At the transition-state theory on optB88-vdW//r2SCAN+rVV10 level, Mo(CO)6 adsorbed on a full inhibitor layer of trimethoxy(propyl)silane (bound by Si(nPr)(OMe)3 + H* → SiC5H13O2* + CH4O; 2.8 per nm²), less one molecule per cell, on amorphous SiO$_2$ with 4.1 OH/nm² (surface cell area 1.45 nm²) (remark: not checked against measurements; one patch of a glass that a learned potential made; the slab has a lower form; with estimated vibrations) shows a Arrhenius activation energy of molecular desorption (250 °C) of 0.81 eV, a log10 of the rate constant of molecular desorption in s⁻¹ (150 °C) of 6.7, a log10 of the rate constant of molecular desorption in s⁻¹ (250 °C) of 8.6 and a log10 of the rate constant of molecular desorption in s⁻¹ (350 °C) of 9.8.